Computed values

r2SCAN molecular dynamics predicts that one impact of a neutral 25 eV Ar atom on adsorbate-free monoclinic HfO2(001) surface after reconstruction (normal incidence, impact parameter 1.65 Å to O (0.1 Å below the top) and 1.17 Å to another O (1.7 Å below the top), slab at 0 K, depths below the host's highest atom, negative above it) (remark: one trajectory, not a mean) has a depth of the incident particle at 1.2 fs of -2.87 angstrom, a depth of the incident particle at 7.1 fs of -2.22 angstrom, a depth of the incident particle at 13 fs of -1.57 angstrom, a depth of the incident particle at 19 fs of -0.94 angstrom, a depth of the incident particle at 25.2 fs of -0.32 angstrom and a depth of the incident particle at 31.8 fs of 0.27 angstrom.
r2SCAN molecular dynamics predicts that one impact of a neutral 25 eV Ar atom on bare Si(111), with adatoms and rest atoms (2×2) (normal incidence, impact parameter 1.28 Å to Si (1.3 Å below the top) and 1.35 Å to another Si (1.8 Å below the top), slab at 0 K, depths below the host's highest atom, negative above it) (remark: one trajectory, not a mean) has a depth of the incident particle at 34.5 fs of 0.91 angstrom, a depth of the incident particle at 45 fs of 1.44 angstrom, a depth of the incident particle at 87.2 fs of 3.06 angstrom, a depth of the incident particle at 165.2 fs of 2.11 angstrom, a depth of the incident particle at 237.2 fs of -0.06 angstrom and a depth of the incident particle at 288.2 fs of -1.96 angstrom.